{"formula": "amorphous SiO2 with 1.4 free OH per nm²", "case": "etch step (*O)3Si(OH) + HF(g) + HF(g) → (*O)2SiF(OH) + *OH + HF(g) (HF breaking the Si-O back bond, with a second HF as the proton's relay), at the Si that starts bonded to O at 1.62, O at 1.64, O at 1.64 and O at 1.66 Å, whose 1.66 Å bond breaks, 1.45 nm² cell", "xc": "transition-state theory on rev-vdW-DF2//r²SCAN+rVV10", "remark": "r2SCAN+rVV10 missed its lab check on barriers; a higher saddle may lie on the way; one patch of a glass that a learned potential made; one site of one small amorphous model; other bonds change too; the surface is metastable, as it has a lower form", "log10(k/s⁻¹) for barrier crossing from the adsorbed state at 25 °C": -9.7, "log10(k/s⁻¹) for barrier crossing from the adsorbed state at 250 °C": -0.6, "log10(k/s⁻¹) for barrier crossing from the adsorbed state at 600 °C": 4.2}
{"formula": "H-terminated Si(001)-(2×1)", "case": "reaction H* + H* → H2(g) (recombinative desorption) at neighbouring atoms of two dimers in one row (Si-H and Si-H), 2.36 nm² slab cell", "xc": "transition-state theory on rev-vdW-DF2//r²SCAN+rVV10", "remark": "r2SCAN+rVV10 missed its lab check on barriers", "log10(k/s⁻¹) at 400 °C": -1.2, "log10(k/s⁻¹) at 600 °C": 2.3, "log10(k/s⁻¹) at 800 °C": 4.5, "log10(k/s⁻¹) at 1000 °C": 6.1}
{"formula": "H-terminated Si0.5Ge0.5(100)-(2×1) with one H per dimer atom", "case": "etch step (*Si)2Ge(OH)2 + H2O(g) + H2O(g) → (*Si)Ge(OH)3 + *SiH + H2O(g) (H2O breaking the Ge-Si back bond, with a second H2O as the proton's relay; once the site has reacted with 1 H2O), central Ge with r(Ge–O) = 1.79, 1.81 Å and r(Ge–Si) = 2.40, 2.41 Å before reaction, scissile bond 2.40 Å, A_cell = 1.22 nm²", "xc": "transition-state theory on HSE06-D3(BJ)//r²SCAN+rVV10 with a ωB97M-V cluster correction", "remark": "r2SCAN+rVV10 missed its lab check on barriers; one random arrangement of the alloy", "log10(k/s⁻¹) for barrier crossing from the adsorbed state at 25 °C": -26.4, "log10(k/s⁻¹) for barrier crossing from the adsorbed state at 250 °C": -10.1, "log10(k/s⁻¹) for barrier crossing from the adsorbed state at 600 °C": -1.5}